amorphous In-Ga-Zn-O (In:Ga:Zn = 2:3:1), O atom (bonded to 3 Ga; 3.91 Å from the defect) at an O vacancy holding one H (charge -1; as H on metal; the missing O was bonded to 1 In, 2 Ga and 1 Zn; nearest metals In at 1.6 Å, Ga at 2.0 Å, Ga at 2.1 Å, Zn at 2.7 Å and Ga at 3.5 Å) by LAK on r²SCAN geometries (remark: such values missed their lab check; a learned potential made the glass; it may ionize in a larger cell; metals trap two of the electrons, and in HSE06 such forms are almost never as stable as charge +1) => ¹⁷O quadrupole coupling constant (C_Q) 5.03 MHz
α-quartz silica, (Cu_i + Sn_Si) complex, spin-1/2 center with charge 0 and roughly C1 symmetry by HSE (remark: this charge is never the stable one) => total spin population on the Cu atoms 0.01 electrons, total spin population on the O atoms 0.52 electrons, total spin population on the Si atoms 0.01 electrons, total spin population on the Sn atoms 0.46 electrons